Calculated properties

r²SCAN predicts that orthorhombic Cu2 Ge2 Rh1 Si2 Ti2 [P2_12_12_1] (NM calculation) has a mass density of 6.81 g/cc, an E_coh of 4.81 eV/atom and a total density of states (TDOS) at E_F of 0.368 per eV per atom.
r2SCAN+rVV10 gives monoclinic yttrium iridium selenide (Y2IrSe5) [Cm] (NM calculation) a mass density of 6.28 g/cc and an E_coh of 5.08 eV/atom.